DFT results

At the vdW-DF3-opt1 level, InSn (P-6m2) ((1+1) SL) shows a DOS near E_F (about ±0.4 eV) of 0.544 states/eV per atom. According to vdW-DF3-opt1, BaLa₂Co (R3m) has a DOS near E_F (about ±0.4 eV) of 1.059 states/eV per atom. At the AM05 level, Ta2Nb5V5 (P2/c) (2 + 2 superlattice) shows a DOS near E_F (about ±0.4 eV) of 1.371 states/eV per atom. According to r2SCAN meta-GGA, CoNiSi₂ (Pmn2₁) ((2+2) SL) has a DOS near E_F (about ±0.4 eV) of 0.384 states/eV per atom. At the DFT-LDA level, ZrMnCoSn (F-43m) shows a DOS near E_F (about ±0.4 eV) of 0.968 states/eV per atom. According to HSE03, Ba₂TaNbO₆ (P4/mmm) ((1+1) SL) has a DOS near E_F (about ±0.4 eV) of 0.204 states/eV per atom. At the AM05 level, Sc₆BC (P2/m) ((1+1) SL) (remark: doubtful: the average over energy may be far from the value at the Fermi level itself, and can even change the other way) shows a DOS near E_F (about ±0.4 eV) of 1.224 states/eV per atom. According to DFT (PBEsol), Ba₂Sr₃Pd (Immm) has a DOS near E_F (about ±0.4 eV) of 1.042 states/eV per atom.